Computed values

| Crystal | Symmetry | Case | Theory | Remark | Result | experimental value |
|---|---|---|---|---|---|---|
| CoPt | P-3m1 | biaxially strained by -0.5% in the (0001) plane | PBEsol | - | magnetic moment per atom 1.03 μB/atom | unstrained CoPt (tetragonal, P4/mmm): saturation moment per atom = 1.18 μB (low temperature) |
| C16H8F6O6S2 | P-1 | at a pressure of 0.5 GPa | rVV10 | doubtful | reciprocal of the direction-averaged inverse hole effective mass 2.658 m0 | - |